{"formula": "1T-SnSe2", "sg": "P-3m1", "case": "temperature: 300, carriers: holes, doping: 20", "xc": "phonons at Γ and the response to a field (r2SCAN+rVV10)", "static dielectric constant used in AMSET": 16.6, "effective PO phonon energy ħω_PO [meV]": 27}
{"formula": "CsAlSb4", "sg": "Pnma", "case": "temperature: 600, bands: hse06, carriers: electrons, doping: 19", "xc": "phonons at Γ and the response to a field (r2SCAN+rVV10)", "static dielectric constant used in AMSET": 11.3, "effective PO phonon energy ħω_PO [meV]": 13}